Computed values

additional C atom in a-Al<sub>60</sub>Ti<sub>40</sub>, in one cell, at the most stable site, with nearby atoms Ti 2.03, Ti 2.04, Al 2.07, Ti 2.12, Ti 2.18, Ti 2.18 Å away, without zero-point energy by PBEsol on rescaled r2SCAN geometries (remark: not checked against measurements; a learned potential made the glass) -> heat of solution per atom at the most favorable site, relative to diamond -1.11 eV
dangling bond on a Ga atom back-bonded to two As and one O, near the interface between Al<sub>2</sub>O<sub>3</sub> and In<sub>0.5</sub>Ga<sub>0.5</sub>As(001) terminated by cations, 0.5 Å into the In0.5Ga0.5As from interface 1, the upper cation-terminated (001) face of In0.5Ga0.5As against Al2O3, total charge 0, reaction: Ga• + HF → Ga-F + H by LC-ωPBE (remark: one path at one site in one model; the released atom ends up bonded, not free; an end point may not be fully relaxed; more than one step, with one saddle converged; the path dips below its start; the reactants have a lower arrangement; not checked against measurements) -> E<sub>a</sub>,fwd 0.56 eV
O vacancy close to the o-Hf<sub>0.5</sub>Zr<sub>0.5</sub>O<sub>2</sub>(100)/a-Al<sub>2</sub>O<sub>3</sub> heterointerface, 1.9 Å deep in the a-Al<sub>2</sub>O<sub>3</sub> layer measured from interface 2, bonded to 3 Al by r²SCAN (remark: one site in one model; not converged with the cell's size; a lower structure may be missing; the same calculation in HSE06 missed its lab check) -> effective correlation energy U (negative for negative-U behavior), charge state +1 -1.35 eV
clausthalite (lead monoselenide), Ag<sub>Pb</sub>, at the chemical-potential limit giving the lowest formation energy, Δμ(Ag) = -0.16 eV, Δμ(Pb) = -1.29 eV (elemental references) by r2SCAN+rVV10 with HSE06 band edges (remark: not checked against measurements) -> formation energy (charge -1, Fermi level at VBM) 0.40 eV, defect formation enthalpy with the Fermi energy at midgap 0.04 eV